Task: estimate the transition-state theory on r2SCAN+rVV10 result for the reaction N-H* + HfCp2Me2 → N-Hf(C5H5)2Me* + CH4 (HfCp2Me2 = bis(cyclopentadienyl)dimethylhafnium) at a full inhibitor layer of acetylacetone (enol) (bound by Hacac + NH2* → C5H7O2* + NH3; 3.4 per nm²), less one molecule per cell, on a-Si3N4 with an areal density of 4.3 per nm² for NH2 and 4.3 per nm² for NH (supercell area 1.16 nm², p_gas = 10 Pa) (remark: not checked against measurements; its edge-sharing tetrahedra may be unusually reactive; one patch of a glass that a learned potential made; the slab has a lower form; with estimated vibrations).
Answer: Arrhenius activation energy of the reaction from the adsorbed state (250 °C) 2.65 eV, log10 of the prefactor of the reaction from the adsorbed state in s⁻¹ (250 °C) 10.9, log10 of the rate constant of the reaction from the adsorbed state in s⁻¹ (250 °C) -14.7, log10 of the reverse rate constant in s⁻¹ (250 °C) -3.2 and log10 of the reaction probability per collision (250 °C) -25.7

Task: estimate the DFT (PBEsol) result for B(Zr) in m-ZrO2 (charge state -1, B relaxed off-center, resembling an interstitial–vacancy pair).
Answer: on-site force constant of B (softest direction) 14.8 eV/Å², on-site force constant of B (intermediate direction) 38.6 eV/Å² and on-site force constant of B (stiffest direction) 51.5 eV/Å²

Task: estimate the LAK on r2SCAN geometries result for a Zn atom (bonded to 4 O at 1.94 to 2.14 Å) in InGaZnO4 (amorphous, low density, 5.24 g/cm³) (undefected host, quenched structure no. 8) (remark: such values missed their lab check; a learned potential made the glass).
Answer: quadrupole coupling C_Q of ⁶⁷Zn 29.9 MHz

Q: What does ωB97M-V//r2SCAN+rVV10 give for the reaction Ru(chd)(CO)2* + H2 → Ru(chd)(CO)2(H2) (which leaves the surface) on amorphous SiO2 with 4.1 OH per nm², carrying the product of Ru(chd)(CO)3 → Ru(chd)(CO)2* + CO (1.45 nm² cell) (remark: not checked against measurements; a higher saddle may lie on the way; one patch of a glass that a learned potential made; the precursor's own reaction is doubtful; the slab has a lower form)?
A: The activation barrier (from the adsorbed state) is 0.21 eV, the transition-state energy (relative to the separated reactants) is 0.18 eV and the largest barrier from a minimum on the path itself is 0.25 eV.

Task: estimate the hybrid DFT (HSE06) result for a Si vacancy near the pseudomorphic Si0.5Ge0.5/Si(001) interface (0.7 Å deep in Si0.5Ge0.5 from interface 1, site coordinated by 2 Ge and 2 Si) (remark: one site in one model).
Answer: net spin moment (charge state -1) 1 μB, shortest distance across the vacancy, Si-Si (charge state -1) 2.74 Å and largest Hirshfeld spin of one atom, on Ge (charge state -1) 0.21 μB

Q: What does RPBE ΔSCF on r2SCAN+rVV10 geometries give for an O atom (bonded to H and C) of intact adsorbed tBuCOOH on bare (111)-oriented copper surface (1.14 nm⁻² coverage) (remark: its lab check passed, but had no case like this)?
A: The core-level O 1s binding energy (from the Fermi level, calibrated to one measured line) is 533.44 eV.

Task: estimate the r2SCAN ΔSCF on r2SCAN+rVV10 geometries result for a C atom (in CO; bonded to O, and to Ir of the surface; one of 2 alike) of reacted CoCp(CO)2 (split into C5H5Co (on Ir) and 2 × CO (on Ir)) on bare (111)-oriented iridium surface (0.98 nm⁻² coverage) (remark: its lab check passed, but had no case like this; other products may be lower).
Answer: core-level C 1s binding energy (from the Fermi level, calibrated to one measured line) 286.19 eV

Q: What does PBE0-D3(BJ)/SMD//B3LYP-D4 give for the aqueous cleavage of the Si-N bond of Si(NH2)2(OH)-NHSiH3 (a cluster model of silicon nitride) by HF with H3O⁺ (3 further explicit waters, etchant at 1 mol/L, its parts already together, associative path) (remark: this method missed its lab check; the change with temperature is unreliable; probably overstates the barrier, as another protonated group would leave first; ωB97M-V's Si-N barriers are far below those from measured etch rates)?
A: The log10 of the Eyring rate per bond in s⁻¹ (80 °C, 1 mol/L of preassociated etchant) is 8.0.